Simulation summary

Task: estimate the PET-OMat-S (machine-learned potential) result for MgZr3Pt2CuAl2 [Amm2].
Answer: formation energy from the elements -0.7 eV per atom

Task: estimate the r2SCAN meta-GGA result for cubic InAl3Te4 [No. 221].
Answer: formation energy from the elements -0.2 eV per atom

Q: What does RPA@r²SCAN give for TaMoIr2 [Cmmm] (remark: doubtful: it includes the strain energy of another functional's geometry)?
A: The formation energy from the elements is -0.5 eV per atom.

Q: What does TPSS give for hexagonal SnZrScC [No. 186]?
A: The formation energy from the elements is -0.9 eV per atom.

Task: estimate the HSE06 hybrid DFT result for tetragonal VCaO2H [No. 123] (remark: not the ground state; doubtful).
Answer: formation energy from the elements -2.0 eV per atom

Task: estimate the r2SCAN meta-GGA result for hexagonal Ni4SiAs3 [No. 187].
Answer: formation energy from the elements -0.3 eV per atom

Task: estimate the DFT-LDA result for cubic GaAgSr2 [No. 225].
Answer: formation energy from the elements -0.3 eV per atom

Q: What does HSE06 hybrid DFT give for orthorhombic Au5Ti [No. 65]?
A: The formation energy from the elements is -0.2 eV per atom.

Task: estimate the HSE06 hybrid DFT result for orthorhombic RuCoMn2Y2Ge4 [No. 21].
Answer: formation energy from the elements -0.6 eV per atom

Q: What does revTPSS give for orthorhombic Ga2InSb3 [No. 25] (remark: doubtful: it includes the strain energy of another functional's geometry)?
A: The formation energy from the elements is -0.1 eV per atom.

Q: What does RPA@r²SCAN give for cubic Ag3Pt [No. 221]?
A: The formation energy from the elements is 0.0 eV per atom.

Q: What does PET-MAD-S 1.6 (machine-learned potential) give for hexagonal Na2Cs4PAs [No. 187]?
A: The formation energy from the elements is -0.4 eV per atom.